DFT results

## PtNi3Ca8 (Pm, #6)
DFT (r2SCAN) results
mean distance from the Pt site to its 2 nearest neighbours: 2.531 Å